First-principles data

| Crystal | Case | Functional | Remark | Result |
|---|---|---|---|---|
| gaseous SiMe3I | name: iodotrimethylsilane | G0W0@ωB97X-D3(BJ)//ωB97X-D3(BJ) | - | binding energy of occupied level 7, counted from the highest, with levels of like energy grouped 15.9 eV |
| gaseous ScCl3(thf) | name: trichloro(tetrahydrofuran)scandium | G0W0@ωB97X-D3(BJ)//ωB97X-D3(BJ) | not checked against measurements | binding energy of occupied level 7, counted from the highest, with levels of like energy grouped 12.5 eV; binding energy of occupied level 8, counted from the highest, with levels of like energy grouped 13.5 eV; binding energy of occupied level 9, counted from the highest, with levels of like energy grouped 13.6 eV; binding energy of occupied level 10, counted from the highest, with levels of like energy grouped 14.0 eV; binding energy of occupied level 11, counted from the highest, with levels of like energy grouped 14.4 eV; binding energy of occupied level 12, counted from the highest, with levels of like energy grouped 15.7 eV |
| gaseous Sn(tBu) | name: (tert-butyl)tin | G0W0@ωB97X-D3(BJ)//ωB97X-D3(BJ) | not checked against measurements | binding energy of occupied level 7, counted from the highest, with levels of like energy grouped 13.2 eV; binding energy of occupied level 8, counted from the highest, with levels of like energy grouped 13.7 eV; binding energy of occupied level 9, counted from the highest, with levels of like energy grouped 15.0 eV; binding energy of occupied level 10, counted from the highest, with levels of like energy grouped 15.8 eV; binding energy of occupied level 11, counted from the highest, with levels of like energy grouped 18.0 eV; binding energy of occupied level 12, counted from the highest, with levels of like energy grouped 22.2 eV |
| gaseous TaCl4(OPh) | name: tetrachloro(phenoxo)tantalum | G0W0@ωB97X-D3(BJ)//ωB97X-D3(BJ) | not checked against measurements | binding energy of occupied level 7, counted from the highest, with levels of like energy grouped 12.8 eV; binding energy of occupied level 8, counted from the highest, with levels of like energy grouped 12.9 eV; binding energy of occupied level 9, counted from the highest, with levels of like energy grouped 13.1 eV; binding energy of occupied level 10, counted from the highest, with levels of like energy grouped 13.2 eV; binding energy of occupied level 11, counted from the highest, with levels of like energy grouped 13.8 eV; binding energy of occupied level 12, counted from the highest, with levels of like energy grouped 13.9 eV |
| gaseous RuHCl2 | name: dichlorohydridoruthenium | G0W0@ωB97X-D3(BJ)//ωB97X-D3(BJ) | not checked against measurements | binding energy of occupied level 7, counted from the highest, with levels of like energy grouped 12.3 eV; binding energy of occupied level 8, counted from the highest, with levels of like energy grouped 12.5 eV; binding energy of occupied level 9, counted from the highest, with levels of like energy grouped 13.2 eV; binding energy of occupied level 10, counted from the highest, with levels of like energy grouped 14.0 eV; binding energy of occupied level 11, counted from the highest, with levels of like energy grouped 14.3 eV; binding energy of occupied level 12, counted from the highest, with levels of like energy grouped 15.0 eV |
| gaseous Me2SO2 | name: dimethyl sulfone | G0W0@ωB97X-D3(BJ)//ωB97X-D3(BJ) | - | binding energy of occupied level 7, counted from the highest, with levels of like energy grouped 15.5 eV; binding energy of occupied level 8, counted from the highest, with levels of like energy grouped 15.7 eV; binding energy of occupied level 9, counted from the highest, with levels of like energy grouped 16.7 eV; binding energy of occupied level 10, counted from the highest, with levels of like energy grouped 17.2 eV; binding energy of occupied level 11, counted from the highest, with levels of like energy grouped 19.8 eV |
| gaseous Cr(acac)3 | name: tris(acetylacetonato)chromium | G0W0@ωB97X-D3(BJ)//ωB97X-D3(BJ) | not checked against measurements | binding energy of occupied level 7, counted from the highest, with levels of like energy grouped 9.9 eV; binding energy of occupied level 8, counted from the highest, with levels of like energy grouped 10.7 eV; binding energy of occupied level 9, counted from the highest, with levels of like energy grouped 10.9 eV; binding energy of occupied level 10, counted from the highest, with levels of like energy grouped 11.0 eV; binding energy of occupied level 11, counted from the highest, with levels of like energy grouped 11.9 eV; binding energy of occupied level 12, counted from the highest, with levels of like energy grouped 12.4 eV |
| gaseous HfCp2(NH2) | name: amidobis(cyclopentadienyl)hafnium | G0W0@ωB97X-D3(BJ)//ωB97X-D3(BJ) | not checked against measurements | binding energy of occupied level 7, counted from the highest, with levels of like energy grouped 12.6 eV; binding energy of occupied level 8, counted from the highest, with levels of like energy grouped 13.0 eV; binding energy of occupied level 9, counted from the highest, with levels of like energy grouped 13.7 eV; binding energy of occupied level 10, counted from the highest, with levels of like energy grouped 13.8 eV; binding energy of occupied level 11, counted from the highest, with levels of like energy grouped 15.2 eV; binding energy of occupied level 12, counted from the highest, with levels of like energy grouped 17.4 eV |
| gaseous MoMe2 | name: dimethylmolybdenum | G0W0@ωB97X-D3(BJ)//ωB97X-D3(BJ) | not checked against measurements | binding energy of occupied level 7, counted from the highest, with levels of like energy grouped 10.2 eV; binding energy of occupied level 8, counted from the highest, with levels of like energy grouped 13.5 eV; binding energy of occupied level 9, counted from the highest, with levels of like energy grouped 13.8 eV; binding energy of occupied level 10, counted from the highest, with levels of like energy grouped 21.3 eV |
| gaseous LaCl3(PH3) | name: trichloro(phosphine)lanthanum | G0W0@ωB97X-D3(BJ)//ωB97X-D3(BJ) | not checked against measurements | binding energy of occupied level 7, counted from the highest, with levels of like energy grouped 22.9 eV; binding energy of occupied level 8, counted from the highest, with levels of like energy grouped 23.4 eV; binding energy of occupied level 9, counted from the highest, with levels of like energy grouped 26.7 eV; binding energy of occupied level 10, counted from the highest, with levels of like energy grouped 26.9 eV |
| gaseous Ru(NH2) | name: amidoruthenium | G0W0@ωB97X-D3(BJ)//ωB97X-D3(BJ) | not checked against measurements | binding energy of occupied level 7, counted from the highest, with levels of like energy grouped 10.5 eV; binding energy of occupied level 8, counted from the highest, with levels of like energy grouped 12.2 eV; binding energy of occupied level 9, counted from the highest, with levels of like energy grouped 12.8 eV; binding energy of occupied level 10, counted from the highest, with levels of like energy grouped 15.4 eV; binding energy of occupied level 11, counted from the highest, with levels of like energy grouped 24.8 eV |
| gaseous Pt(PMe3) | name: (trimethylphosphine)platinum | G0W0@ωB97X-D3(BJ)//ωB97X-D3(BJ) | not checked against measurements | binding energy of occupied level 7, counted from the highest, with levels of like energy grouped 14.3 eV; binding energy of occupied level 8, counted from the highest, with levels of like energy grouped 15.0 eV; binding energy of occupied level 9, counted from the highest, with levels of like energy grouped 15.5 eV; binding energy of occupied level 10, counted from the highest, with levels of like energy grouped 18.1 eV; binding energy of occupied level 11, counted from the highest, with levels of like energy grouped 22.6 eV; binding energy of occupied level 12, counted from the highest, with levels of like energy grouped 24.5 eV |
| gaseous WO2(OMe) | name: methoxodioxotungsten | G0W0@ωB97X-D3(BJ)//ωB97X-D3(BJ) | not checked against measurements | binding energy of occupied level 7, counted from the highest, with levels of like energy grouped 13.3 eV; binding energy of occupied level 8, counted from the highest, with levels of like energy grouped 13.9 eV; binding energy of occupied level 9, counted from the highest, with levels of like energy grouped 14.1 eV; binding energy of occupied level 10, counted from the highest, with levels of like energy grouped 16.7 eV; binding energy of occupied level 11, counted from the highest, with levels of like energy grouped 17.3 eV; binding energy of occupied level 12, counted from the highest, with levels of like energy grouped 23.4 eV |
| gaseous Ag(MeCp) | name: (methylcyclopentadienyl)silver | G0W0@ωB97X-D3(BJ)//ωB97X-D3(BJ) | not checked against measurements | binding energy of occupied level 7, counted from the highest, with levels of like energy grouped 12.4 eV; binding energy of occupied level 8, counted from the highest, with levels of like energy grouped 12.5 eV; binding energy of occupied level 9, counted from the highest, with levels of like energy grouped 12.9 eV; binding energy of occupied level 10, counted from the highest, with levels of like energy grouped 13.4 eV; binding energy of occupied level 11, counted from the highest, with levels of like energy grouped 13.8 eV; binding energy of occupied level 12, counted from the highest, with levels of like energy grouped 13.9 eV |
| gaseous SO2Cl2 | name: sulfuryl chloride | G0W0@ωB97X-D3(BJ)//ωB97X-D3(BJ) | - | binding energy of occupied level 7, counted from the highest, with levels of like energy grouped 14.5 eV; binding energy of occupied level 8, counted from the highest, with levels of like energy grouped 17.2 eV; binding energy of occupied level 9, counted from the highest, with levels of like energy grouped 18.0 eV; binding energy of occupied level 10, counted from the highest, with levels of like energy grouped 18.6 eV |
| gaseous WO2 | name: tungsten dioxide | G0W0@ωB97X-D3(BJ)//ωB97X-D3(BJ) | not checked against measurements; spin-contaminated | binding energy of occupied level 7, counted from the highest, with levels of like energy grouped 28.7 eV |
| gaseous ZrCl2(OMe) | name: dichloro(methoxo)zirconium | G0W0@ωB97X-D3(BJ)//ωB97X-D3(BJ) | not checked against measurements | binding energy of occupied level 7, counted from the highest, with levels of like energy grouped 13.0 eV; binding energy of occupied level 8, counted from the highest, with levels of like energy grouped 16.1 eV; binding energy of occupied level 9, counted from the highest, with levels of like energy grouped 16.2 eV; binding energy of occupied level 10, counted from the highest, with levels of like energy grouped 22.7 eV; binding energy of occupied level 11, counted from the highest, with levels of like energy grouped 24.2 eV; binding energy of occupied level 12, counted from the highest, with levels of like energy grouped 30.8 eV |
| gaseous Zr(OiPr)2 | name: diisopropoxozirconium | G0W0@ωB97X-D3(BJ)//ωB97X-D3(BJ) | not checked against measurements; a ground state's spin is unsure; spin-contaminated | binding energy of occupied level 7, counted from the highest, with levels of like energy grouped 13.8 eV; binding energy of occupied level 8, counted from the highest, with levels of like energy grouped 14.0 eV; binding energy of occupied level 9, counted from the highest, with levels of like energy grouped 14.9 eV; binding energy of occupied level 10, counted from the highest, with levels of like energy grouped 15.4 eV; binding energy of occupied level 11, counted from the highest, with levels of like energy grouped 15.6 eV; binding energy of occupied level 12, counted from the highest, with levels of like energy grouped 16.3 eV |
| gaseous ZrCpBr3 | name: tribromo(cyclopentadienyl)zirconium | G0W0@ωB97X-D3(BJ)//ωB97X-D3(BJ) | not checked against measurements | binding energy of occupied level 7, counted from the highest, with levels of like energy grouped 11.8 eV; binding energy of occupied level 8, counted from the highest, with levels of like energy grouped 14.2 eV; binding energy of occupied level 9, counted from the highest, with levels of like energy grouped 14.4 eV; binding energy of occupied level 10, counted from the highest, with levels of like energy grouped 14.8 eV; binding energy of occupied level 11, counted from the highest, with levels of like energy grouped 18.5 eV; binding energy of occupied level 12, counted from the highest, with levels of like energy grouped 19.0 eV |
| gaseous SiH3(tBu) | name: (tert-butyl)silane | G0W0@ωB97X-D3(BJ)//ωB97X-D3(BJ) | - | binding energy of occupied level 7, counted from the highest, with levels of like energy grouped 15.3 eV; binding energy of occupied level 8, counted from the highest, with levels of like energy grouped 17.3 eV; binding energy of occupied level 9, counted from the highest, with levels of like energy grouped 19.0 eV |
| gaseous GeMe3(CF3) | name: trimethyl(trifluoromethyl)germane | G0W0@ωB97X-D3(BJ)//ωB97X-D3(BJ) | - | binding energy of occupied level 7, counted from the highest, with levels of like energy grouped 14.8 eV; binding energy of occupied level 8, counted from the highest, with levels of like energy grouped 15.2 eV; binding energy of occupied level 9, counted from the highest, with levels of like energy grouped 16.2 eV; binding energy of occupied level 10, counted from the highest, with levels of like energy grouped 16.3 eV; binding energy of occupied level 11, counted from the highest, with levels of like energy grouped 19.2 eV; binding energy of occupied level 12, counted from the highest, with levels of like energy grouped 19.4 eV |
| gaseous Ru(CO)4(OH2) | name: aquatetracarbonylruthenium | G0W0@ωB97X-D3(BJ)//ωB97X-D3(BJ) | not checked against measurements | binding energy of occupied level 7, counted from the highest, with levels of like energy grouped 17.1 eV; binding energy of occupied level 8, counted from the highest, with levels of like energy grouped 18.5 eV; binding energy of occupied level 9, counted from the highest, with levels of like energy grouped 18.9 eV; binding energy of occupied level 10, counted from the highest, with levels of like energy grouped 20.8 eV; binding energy of occupied level 11, counted from the highest, with levels of like energy grouped 34.4 eV |
| gaseous MoCp2(NH2)2 | name: diamidobis(cyclopentadienyl)molybdenum | G0W0@ωB97X-D3(BJ)//ωB97X-D3(BJ) | not checked against measurements | binding energy of occupied level 7, counted from the highest, with levels of like energy grouped 11.1 eV; binding energy of occupied level 8, counted from the highest, with levels of like energy grouped 12.6 eV; binding energy of occupied level 9, counted from the highest, with levels of like energy grouped 13.1 eV; binding energy of occupied level 10, counted from the highest, with levels of like energy grouped 13.3 eV; binding energy of occupied level 11, counted from the highest, with levels of like energy grouped 13.6 eV; binding energy of occupied level 12, counted from the highest, with levels of like energy grouped 13.9 eV |
| gaseous Nb(CF3)Cl4 | name: tetrachloro(trifluoromethyl)niobium | G0W0@ωB97X-D3(BJ)//ωB97X-D3(BJ) | not checked against measurements | binding energy of occupied level 7, counted from the highest, with levels of like energy grouped 13.6 eV; binding energy of occupied level 8, counted from the highest, with levels of like energy grouped 13.6 eV; binding energy of occupied level 9, counted from the highest, with levels of like energy grouped 14.3 eV; binding energy of occupied level 10, counted from the highest, with levels of like energy grouped 14.7 eV; binding energy of occupied level 11, counted from the highest, with levels of like energy grouped 15.2 eV; binding energy of occupied level 12, counted from the highest, with levels of like energy grouped 15.8 eV |